DFT results

Within MACE-MPA-0 (machine-learned potential), Cd replacing Ga (Cd_Ga) in B20 PtGa (1 in 16) is found to have a substitution energy of 0.89 eV.
In substituting for Mo (site 1 of 3) in TiMoN2 (P-6) (1 in 9) was studied in r2SCAN, where its substitution energy equals 3.28 eV.
O replacing N (O_N) in rhombohedral Zr3CN (R3c) (1 in 6) was studied in PBEsol, where its substitution energy equals -1.93 eV.
Bi substituting for Ge in CaPd2Ge2 (I4/mmm) (under -1.5% of biaxial strain in the (001) plane (on the ordered crystal's own axes), 1 in 10) was studied in PBE, where its substitution energy equals 0.90 eV.
Cu replacing Ca (Cu_Ca) in tetragonal CaMgF4 (I41md) (1 in 4) was studied in r2SCAN, where its substitution energy equals 7.12 eV.
Within PBEsol, Sn replacing In (Sn_In) in rhombohedral InAlS3 (R32) (1 in 6) (remark: doubtful: it includes the strain energy of another functional's geometry) is found to have a substitution energy of 0.91 eV.
P replacing Se (P_Se) (site 2 of 6) in trigonal ordered Mg0.5Zn0.5Se (P3m1) (1 in 18) was studied in PET-OMat-S (machine-learned potential), where its substitution energy equals 2.48 eV.
Within r2SCAN, vanadium replacing Zr in hexagonal AlZr (P-6m2) (1 in 18) is found to have a substitution energy of 0.48 eV.
Sn substituting for Mo in WMo2TaN4 (P-6m2) (1 in 8) was studied in r2SCAN (remark: doubtful), where its substitution energy equals 3.84 eV.
Rh replacing Pd (Rh_Pd) in pyrite-type PdSe2 (1 in 8) was studied in vdW-DF-cx (remark: doubtful: it includes the strain energy of another functional's geometry), where its substitution energy equals -0.50 eV.
Within PET-OMat-S (machine-learned potential), Nb replacing W (Nb_W) in cubic WS3 (Pm-3m) (1 in 8) is found to have a substitution energy of -1.31 eV.
P substituting for Se (site 4 of 4) in HfZrSe4 (P-3m1) (1 in 24) was studied in MACE-MPA-0+D3(BJ) (machine-learned potential), where its substitution energy equals 1.87 eV.
As substituting for C (next to 1 Si and 3 Ti) in TiSiC2 (P3m1) (under -1.5% of biaxial strain in the (0001) plane (on the ordered crystal's own axes), 1 in 16) was studied in PBEsol, where its substitution energy equals 2.07 eV.
Au replacing Ni (Au_Ni) in rhombohedral Y2PdNiBi2 (R3m) (1 in 4) was studied in PBE (remark: doubtful: it includes the strain energy of another functional's geometry), where its substitution energy equals 0.01 eV.
Within PBE+D3(BJ), V substituting for Mo in WMoS4 (P-3m1) (1 in 8) is found to have a substitution energy of 0.06 eV.
Within PBE, P replacing C (P_C) in tetragonal CSi7 (P-4m2) (1 in 4) (remark: doubtful) is found to have a substitution energy of -2.12 eV.
Within LDA, Sn replacing As (Sn_As) in cubic Si3As4 (P-43m) (1 in 16) is found to have a substitution energy of 0.89 eV.
Within PET-OMAD-S (machine-learned potential), Mg replacing Li (Mg_Li) in hexagonal Li2CuP (P63/mmc) (1 in 16) is found to have a substitution energy of 0.51 eV.
Within r2SCAN, Sn replacing Sc (Sn_Sc) (site 1 of 2) in trigonal ordered Sc0.5Al0.5N (P-3m1) (1 in 12) is found to have a substitution energy of 5.62 eV.
Within PBEsol, S replacing N (S_N) (next to 3 Ge and 1 Si) in rhombohedral ordered Ge1.5Si1.5N4 (R-3m) (1 in 16) (remark: doubtful: it includes the strain energy of another functional's geometry) is found to have a substitution energy of 3.73 eV.
Within PBEsol, B replacing C (B_C) in tetragonal Ti2CN (P4/mmm) (1 in 8) is found to have a substitution energy of 0.86 eV.
Within MACE-MPA-0 (machine-learned potential), O replacing C (O_C) (next to 5 Ta) in hexagonal ordered Ta0.75Nb0.25C (P-6m2) (1 in 16) is found to have a substitution energy of -2.09 eV.
Cl replacing Se (Cl_Se) (site 2 of 2) in trigonal SnPt3S6Se2 (P3m1) (1 in 6) was studied in PET-OMat-S+D3(BJ) (machine-learned potential), where its substitution energy equals 0.17 eV.
In replacing Sn (In_Sn) (site 1 of 2) in epsilon-AuSn2 (1 in 16) was studied in vdW-DF-cx (remark: doubtful: it includes the strain energy of another functional's geometry), where its substitution energy equals 0.12 eV.